{"formula": "AlRh4Nb", "sg": "F-43m", "xc": "RPA@r²SCAN", "E_form [eV atom⁻¹]": -0.22}
{"formula": "Fe2Se3O12", "sg": "P2_1/c", "xc": "r²SCAN+rVV10", "remark": "not the ground state", "E_form [eV atom⁻¹]": -0.96}
{"formula": "niobium oxydibromide", "sg": "C2/m", "xc": "MACE-MPA-0+D3(BJ) (machine-learned potential)", "E_form [eV atom⁻¹]": -1.78}
{"formula": "Mn2CuC", "sg": "R-3m", "xc": "mBEEF", "remark": "doubtful: it includes the strain energy of another functional's geometry", "E_form [eV atom⁻¹]": 0.07}
{"formula": "Au2CuAg2", "sg": "I4mm", "xc": "AM05", "E_form [eV atom⁻¹]": -0.01}
{"formula": "HfNbSe3Te", "sg": "P3m1", "xc": "vdW-DF2", "E_form [eV atom⁻¹]": -0.94}
{"formula": "CdNi4Hf", "sg": "F-43m", "xc": "AM05", "E_form [eV atom⁻¹]": -0.38}
{"formula": "In4Ga3AlSb8", "sg": "P-4m2", "xc": "DFT (LDA)", "remark": "doubtful: it includes the strain energy of another functional's geometry", "E_form [eV atom⁻¹]": -0.09}
{"formula": "AlB3P4", "sg": "R3m", "xc": "DFT (LDA)", "remark": "doubtful: it includes the strain energy of another functional's geometry", "E_form [eV atom⁻¹]": -0.30}
{"formula": "Zn10Au3PdMg2", "sg": "Cm", "xc": "DFT-PBEsol", "E_form [eV atom⁻¹]": -0.23}
{"formula": "Ga4AlAs2Sb3", "sg": "Imm2", "xc": "PET-OMAD-S (machine-learned potential)", "E_form [eV atom⁻¹]": -0.19}
{"formula": "Y2Hf3TiRh6", "sg": "I4mm", "xc": "PET-OMat-S (machine-learned potential)", "E_form [eV atom⁻¹]": -0.85}